Bi2SnS4 (R-3m) by rev-vdW-DF2 -> formation energy -0.43 eV per atom
OsP4 (C2221) by HSE06 -> theoretical least direct gap 1.78 eV [observed: OsP4 (h, triclinic, P-1): band gap = 0.6 eV (powder, 450 to 500 K, thermal gap, twice the resistivity activation energy, resistivity vs temperature)]
Be1 Hg2 Te3 (No. 36) by phonons at Γ and the response to a field (r2SCAN+rVV10) -> static permittivity, as AMSET was given it 15.9, polar phonon's effective energy 13 meV
Cd1 Hg2 Mg1 Te4 (No. 121) by r2SCAN+rVV10 -> bulk modulus 42 GPa